DFT results

Calculations on MoOF4 adsorbed on Mo(110) precovered with 14.3 Zn per nm² (1.12 nm² cell) with rev-vdW-DF2 yield a nearest surface Zn distance from adsorbate F of 2.22 angstrom, a Mo–F bond distance in the adsorbate of 1.96 angstrom and a Mo–O bond distance in the adsorbate of 1.66 angstrom.
Calculations on the Si–C complex (Si(B)–C(B)) in h-boron nitride (at the measured lattice, charge +1, spin 1/2, about C1 symmetry, nucleus: B with 3 N at 1.41 to 1.51 Å, 2.62 Å from the atom with the most spin) with r2SCAN on HSE06 geometries (remark: in a test radical the isotropic part was over 25% off the all-electron value) yield an a_iso(¹¹B) of -2.35 MHz and an A_dip(¹¹B) (A∥ = A_iso + 2A_dip) of -0.62 MHz.
With PBEsol ΔSCF on r2SCAN+rVV10 geometries, we obtain for a C atom (bonded to 3 H and Al; C-Al 1.95 Å) of intact adsorbed AlMe2(OiPr) on amorphous SiO2 after drying, with 1.4 free OH/nm² and exposed, strained Si centers (coverage 0.69 per nm²) (remark: not checked against measurements; one small patch, and a learned potential made the glass; the surface is metastable, as it has a lower form; at best metastable, as a reacted form is lower) a core-level C 1s binding-energy shift (relative to C bonded to 3 H and Al in gaseous AlMe2(OiPr), 1.95 Å from its heavy neighbour) of -0.07 eV.
With DFT (r2SCAN), we obtain for interstitial Mo in ScAl7N8 in Cm (an ordered alloy) (remark: the spin is unsure; a lower state may be missing) a no. of unpaired electrons for defect charge -1 of 1.
Calculations on a Zn atom (bonded to 5 O at 1.97 to 2.46 Å) in amorphous ternary oxide containing indium and zinc in a mole ratio of 2 to 1 (defect-free, quenched sample 8) with DFT (r2SCAN) (remark: such values missed their lab check; a learned potential made the glass) yield a ⁶⁷Zn C_Q of -10.8 MHz and a quadrupole asymmetry parameter η of 0.47.
Calculations on the transition structure for forming B(CH2)(CH3)2 and H2O from B(CH3)3 and OH by gas-phase abstraction (doublet path) with ωB97X-D3(BJ) yield a magnitude of the imaginary vibrational frequency of 424 cm⁻¹, an overall charge on the first reactant's atoms by Hirshfeld (stockholder) partitioning of 0.06 e and an excess of spin-up over spin-down electrons on the first reactant's atoms of 0.30.
Calculations on Si(100)-(2×1) with one NH2 and one H on each dimer (NH2 all on the same side of the row) and adsorbed SiH2I2 (coverage 0.85 per nm², intact) with ωB97M-V//r2SCAN+rVV10 (remark: not checked against measurements; at best metastable, as a reacted form is lower in r2SCAN+rVV10) yield an Ead (negative values indicate attraction to the surface) of -0.63 eV.
Calculations on Si(NHSiH3)2F-NHSiH3 + CH3COOH in aqueous solution, Si-N bond cleavage (silicon nitride cluster model) (3 further explicit waters, etchant at 1 mol/L, associative path) with LC-ωPBE-D3(BJ)/SMD//B3LYP-D4 (remark: this method missed its lab check; ωB97M-V's Si-N barriers are far below those from measured etch rates) yield a largest free energy barrier at 25 °C measured from the reactants or any preceding minimum of 55.7 kJ mol⁻¹ and a lg(k/s⁻¹) per bond from Eyring theory at 25 °C and c(etchant) = 1 mol/L of 3.0.